Al<sub>2</sub>N (#156) was studied in r2SCAN, where its density equals 2.96 g/cm³, its energy above competing phases equals 47 meV/atom, its cohesive energy equals 5.03 eV/atom and its states at Fermi level equals 0.13 per eV per atom.
tricopper silicide (Cu<sub>3</sub>Si) (#221) (nonmagnetic calculation) was studied in r2SCAN, where its density equals 7.81 g/cm³, its cohesive energy equals 4.13 eV/atom and its states at Fermi level equals 0.269 per eV per atom.
Experiment gives CaSe (Fm-3m) a density of 3.806 g/cm³ and a cohesive energy of 191 kcal/mol (298 K). calcium selenide (CaSe) (#194) was studied in r2SCAN, where its density equals 3.73 g/cm³, its energy above competing phases equals 77 meV/atom and its cohesive energy equals 4.55 eV/atom.
La<sub>3</sub>N<sub>5</sub>W (#130) (nonmagnetic calculation) was studied in r2SCAN, where its density equals 7.63 g/cm³ and its cohesive energy equals 6.31 eV/atom.